DFT results

[PBEsol on r2SCAN geometries] non-crystalline SiO2 with F, in reconstructed form, one impact of a neutral 5 eV O atom, 0 K slab, normal-incidence trajectory whose line lies 0.56 Å from F 1.4 Å under the top and 0.92 Å from Si 2.3 Å under the top, taken at the projectile's force maximum (remark: not checked against measurements; one trajectory, not a mean; a learned potential made the glass): potential energy change ΔE_pot from the resting slab and far-off projectile = 2.58 eV
[RPBE on r2SCAN geometries] F/Si(100)-(2×1) (two F per dimer, one on each atom), one impact of a neutral 25 eV Cl atom, incidence normal to the surface, impact site 0.1 Å from the uppermost Si atom, passing 0.59 Å from F sitting 1.5 Å above the top and 0.10 Å from Si sitting at the top, target at 0 K, taken at the strongest force on the projectile (remark: not checked against measurements; one trajectory, not a mean): potential energy change ΔE_pot from the resting slab and far-off projectile = 8.42 eV